| Compound | Symmetry | Functional | Remark | Result | experimental value |
|---|---|---|---|---|---|
| ScY$_3$O$_6$ | Cmc2$_1$, no. 36 | hybrid DFT (HSE06) | - | optical permittivity ε$_{opt}$ 3.81; n 1.95; birefringence Δn 0.048; normal-incidence reflectance below the band gap 0.104; electronic contribution to the polarizability 15.6 Å³ per formula unit | - |
| TlI$_3$ | Pnma, no. 62 | hybrid DFT (HSE06) | - | optical permittivity ε$_{opt}$ 6.29; n 2.51; birefringence Δn 0.726; normal-incidence reflectance below the band gap 0.185; electronic contribution to the polarizability 24.0 Å³ per formula unit | - |
| NaFe$_3$S$_2$O$_{14}$H$_6$ | C2, no. 5 | hybrid DFT (HSE06) | - | optical permittivity ε$_{opt}$ 3.11; n 1.76; birefringence Δn 0.107; normal-incidence reflectance below the band gap 0.076; electronic contribution to the polarizability 25.3 Å³ per formula unit | NaFe3S2O14H6 (natrojarosite, R-3m): refractive index = 1.75 (at 589 nm, along c) |
| ThCu2P2 | P-3m1 | hybrid DFT (HSE06) | - | optical permittivity ε$_{opt}$ 18.0; n 4.24; birefringence Δn 0.404; normal-incidence reflectance below the band gap 0.382; electronic contribution to the polarizability 18.3 Å³ per formula unit | - |
| GdKGeS$_4$ | P2$_1$, no. 4 | r²SCAN+rVV10 and HSE06 | - | optical permittivity ε$_{opt}$ 4.43; ionic permittivity 4.94; n 2.10; birefringence Δn 0.274; normal-incidence reflectance below the band gap 0.127; electronic contribution to the polarizability 22.3 Å³ per formula unit | - |
| Aurivillius-phase Nb$_2$Bi$_2$BaO$_9$ | - | hybrid DFT (HSE06) | - | optical permittivity ε$_{opt}$ 5.55; n 2.36; birefringence Δn 0.101; normal-incidence reflectance below the band gap 0.163; electronic contribution to the polarizability 27.6 Å³ per formula unit | - |
| Zr$_2$La$_2$O$_7$ | C2/m, no. 12 | hybrid DFT (HSE06) | - | optical permittivity ε$_{opt}$ 3.37; n 1.84; birefringence Δn 0.057; normal-incidence reflectance below the band gap 0.087; electronic contribution to the polarizability 21.1 Å³ per formula unit | - |
| GaCuGeS$_4$ | I-4, no. 82 | hybrid DFT (HSE06) | - | optical permittivity ε$_{opt}$ 6.20; n 2.49; birefringence Δn 0.013; normal-incidence reflectance below the band gap 0.182; electronic contribution to the polarizability 21.4 Å³ per formula unit | - |
| GaSiTe$_3$ | P-31m, no. 162 | r²SCAN and r²SCAN+rVV10 | - | optical permittivity ε$_{opt}$ 13.3; ionic permittivity 9.15; n 3.64; birefringence Δn 0.894; normal-incidence reflectance below the band gap 0.324; electronic contribution to the polarizability 28.0 Å³ per formula unit | - |
| MnMgBi$_2$O$_6$ | R3, no. 146 | hybrid DFT (HSE06) | - | optical permittivity ε$_{opt}$ 6.03; n 2.46; birefringence Δn 0.063; normal-incidence reflectance below the band gap 0.177; electronic contribution to the polarizability 17.9 Å³ per formula unit | - |
| ZrOSCl$_6$ | P2$_1$/c, no. 14 | hybrid DFT (HSE06) | - | optical permittivity ε$_{opt}$ 2.85; n 1.69; birefringence Δn 0.096; normal-incidence reflectance below the band gap 0.066; electronic contribution to the polarizability 22.7 Å³ per formula unit | - |
| CsK2AuO2 | Pnma | hybrid DFT (HSE06) | - | optical permittivity ε$_{opt}$ 3.24; n 1.80; birefringence Δn 0.102; normal-incidence reflectance below the band gap 0.082; electronic contribution to the polarizability 14.6 Å³ per formula unit | - |
| Tm$_4$Na$_5$Si$_4$O$_{16}$F | I-4, no. 82 | DFT (r2SCAN) | - | optical permittivity ε$_{opt}$ 2.95; ionic permittivity 8.39; n 1.72; birefringence Δn 0.014; normal-incidence reflectance below the band gap 0.070; electronic contribution to the polarizability 32.7 Å³ per formula unit | - |
| Cs$_2$Sr$_2$C$_3$O$_9$ | I2$_1$3, no. 199 | hybrid DFT (HSE06) | - | optical permittivity ε$_{opt}$ 2.57; n 1.60; birefringence Δn 0.000; normal-incidence reflectance below the band gap 0.054; electronic contribution to the polarizability 20.9 Å³ per formula unit | - |
| Zr$_6$O$_{11}$ | Pmm2, no. 25 | DFT (r2SCAN) | - | optical permittivity ε$_{opt}$ 6.63; ionic permittivity 61.8; n 2.57; birefringence Δn 0.409; normal-incidence reflectance below the band gap 0.194; electronic contribution to the polarizability 31.4 Å³ per formula unit | - |
| GaBF$_4$ | Pnma, no. 62 | DFT (r2SCAN) | - | optical permittivity ε$_{opt}$ 2.39; ionic permittivity 16.2; n 1.55; birefringence Δn 0.009; normal-incidence reflectance below the band gap 0.046; electronic contribution to the polarizability 6.35 Å³ per formula unit | - |
| chiolite Al$_3$Na$_5$F$_{14}$ | - | hybrid DFT (HSE06) | - | optical permittivity ε$_{opt}$ 1.83; n 1.35; birefringence Δn 0.006; normal-incidence reflectance below the band gap 0.022; electronic contribution to the polarizability 13.0 Å³ per formula unit | refractive index = 1.33 (chiolite), size of the birefringence = 0.007 (chiolite, single crystal, at 589 nm) |
| Y3RuO7 | C2221 | hybrid DFT (HSE06) | - | optical permittivity ε$_{opt}$ 4.98; n 2.23; birefringence Δn 0.026; normal-incidence reflectance below the band gap 0.145; electronic contribution to the polarizability 19.3 Å³ per formula unit | - |
| NaBS$_2$O$_8$ | P2/c, no. 13 | DFT (r2SCAN) | - | optical permittivity ε$_{opt}$ 2.21; ionic permittivity 2.47; n 1.49; birefringence Δn 0.067; normal-incidence reflectance below the band gap 0.038; electronic contribution to the polarizability 10.5 Å³ per formula unit | - |
| orthorhombic C5H9DyN2O8 | No. 20 | hybrid DFT (HSE06) | - | optical permittivity ε$_{opt}$ 2.42; n 1.55; birefringence Δn 0.068; normal-incidence reflectance below the band gap 0.047; electronic contribution to the polarizability 19.5 Å³ per formula unit | - |
| Sr4BiSbO | I4mm | hybrid DFT (HSE06) | - | optical permittivity ε$_{opt}$ 7.51; n 2.74; birefringence Δn 0.085; normal-incidence reflectance below the band gap 0.217; electronic contribution to the polarizability 35.3 Å³ per formula unit | - |
| langasite-type Fe$_3$Sr$_3$SbSi$_2$O$_{14}$ | - | r²SCAN+U and HSE06 | - | optical permittivity ε$_{opt}$ 3.33; n 1.82; birefringence Δn 0.043; normal-incidence reflectance below the band gap 0.085; electronic contribution to the polarizability 32.4 Å³ per formula unit; frequency of the highest polar LO mode 1016 1/cm | - |
| MgMn2O4 | I41/amd | hybrid DFT (HSE06) | - | optical permittivity ε$_{opt}$ 4.08; n 2.02; birefringence Δn 0.242; normal-incidence reflectance below the band gap 0.114; electronic contribution to the polarizability 9.26 Å³ per formula unit | - |
| MgBaS$_2$ | Cmcm, no. 63 | r²SCAN and r²SCAN+rVV10 | has imaginary modes | optical permittivity ε$_{opt}$ 4.41; n 2.10; birefringence Δn 0.032; normal-incidence reflectance below the band gap 0.126; electronic contribution to the polarizability 13.2 Å³ per formula unit; frequency of the highest polar LO mode 448 1/cm | - |
| BaLa2S4 | Pnma | hybrid DFT (HSE06) | - | optical permittivity ε$_{opt}$ 5.41; n 2.33; birefringence Δn 0.016; normal-incidence reflectance below the band gap 0.159; electronic contribution to the polarizability 27.6 Å³ per formula unit | - |
| Mg2Ti3O8 | C2/m | DFT (r2SCAN) | - | optical permittivity ε$_{opt}$ 4.60; ionic permittivity 34.6; n 2.14; birefringence Δn 0.376; normal-incidence reflectance below the band gap 0.132; electronic contribution to the polarizability 18.3 Å³ per formula unit | - |
| WMnPb$_2$O$_6$ | Fm-3m, no. 225 | hybrid DFT (HSE06) | - | optical permittivity ε$_{opt}$ 5.92; n 2.43; birefringence Δn 0.000; normal-incidence reflectance below the band gap 0.174; electronic contribution to the polarizability 19.7 Å³ per formula unit | - |
| BiScCr2O6 | R3 | r²SCAN+U and HSE06 | - | optical permittivity ε$_{opt}$ 5.43; ionic permittivity 17.7; n 2.33; birefringence Δn 0.035; normal-incidence reflectance below the band gap 0.160; electronic contribution to the polarizability 16.0 Å³ per formula unit | - |
| MgKAs | P4/nmm, no. 129 | hybrid DFT (HSE06) | - | optical permittivity ε$_{opt}$ 5.92; n 2.43; birefringence Δn 0.280; normal-incidence reflectance below the band gap 0.174; electronic contribution to the polarizability 11.7 Å³ per formula unit | - |
| EuBO3 | P-1 | PBEsol+U | - | optical permittivity ε$_{opt}$ 3.79; ionic permittivity 8.95; n 1.95; birefringence Δn 0.144; normal-incidence reflectance below the band gap 0.103; electronic contribution to the polarizability 6.65 Å³ per formula unit | - |
| Mg$_3$Yb$_4$H$_{14}$ | P-62m, no. 189 | DFT (r2SCAN) | has imaginary modes | optical permittivity ε$_{opt}$ 8.76; n 2.96; birefringence Δn 0.042; normal-incidence reflectance below the band gap 0.245; electronic contribution to the polarizability 37.4 Å³ per formula unit; frequency of the highest polar LO mode 1576 1/cm | - |
| Tm6UO12 | R-3 | DFT (r2SCAN) | - | optical permittivity ε$_{opt}$ 4.15; ionic permittivity 10.6; n 2.04; birefringence Δn 0.057; normal-incidence reflectance below the band gap 0.117; electronic contribution to the polarizability 31.1 Å³ per formula unit | - |